First-principles data

crystal & system & theory & d$_{min}$(Ni–As), q = 0 [Å] & off-center displacement of Ni (charge state 0) [Å] & d$_{min}$(Ni–As), q = -1 [Å] & off-center displacement of Ni (charge state -1) [Å] & d$_{min}$(Ni–As), q = -2 [Å] & off-center displacement of Ni (charge state -2) [Å] \\
\hline
cubic GaAs & Ni$_{Ga}$ & DFT-HSE06 & 2.35 & 0.10 & 2.37 & 0.10 & 2.33 & 0.03 \\